Computed values

Compound; System; Functional; Effective CN of Hf; Average first-shell bond length of Hf [Å]; Effective CN of Zr; Average first-shell bond length of Zr [Å]; Effective CN of O; Average first-shell bond length of O [Å]
orthorhombic Pca2₁ Hf₀.₅Zr₀.₅O₂; (111) film, biaxial strain ε = -2%, one quasi-random cation arrangement in a Hf₁₆Zr₁₆O₆₄ cell; r2SCAN+rVV10; 6.8; 2.119; 6.8; 2.131; 3.4; 2.123